Simulation summary

diamond cubic Si [Fd-3m], interstitial Nb, charge 0, spin 1/2, about C3v symmetry, nucleus: Si with 4 Si at 2.31 to 2.35 Å, 4.84 Å from the atom with the most spin / HSE06 hybrid DFT (remark: sensitive to the k-mesh) / N↑ − N↓ in the atom's Voronoi cell: 0.030 electrons / site-projected net spin of s character (PAW sphere): 0.006 electrons / N_p↑ − N_p↓ in the atom's PAW sphere: 0.014 electrons